DFT results

[PBEsol ΔSCF on r2SCAN+rVV10 geometries] adsorbate-free W(110), surface W atom (bonded to 10 W, and to Al of the adsorbate; level with the adsorbate-free surface's top heavy atom; one of 3 alike) beside reacted AlEt3 (split into C2H5Al (on W) and 2 × C2H5 (on W)), adsorption density 0.88 nm⁻² (remark: its lab check passed, but had no case like this; other products may be lower): W 4f7/2 core-level binding energy relative to E_F (calibrated against one experimental peak) = 31.00 eV, W 4f7/2 chemical shift referenced to the substrate's own W 4f7/2 line = -0.40 eV